Computed values

Formula  Symmetry  Case  Theory  Result
Ru2CaBaO6  I-42m, #121  -  SCAN  mean density of states in a window of roughly ±0.2 eV centred on E_F 0.780 states/eV per atom
SnZr3  Fm-3m, #225  +1.5% uniaxial deformation along [111]  DFT-r2SCAN  mean density of states in a window of roughly ±0.2 eV centred on E_F 1.515 states/eV per atom; average electron speed at the Fermi level 2.206 10⁵ m/s; E_strained − E_unstrained 1.966 meV per atom; uniaxial stress (tension positive) 1.907 GPa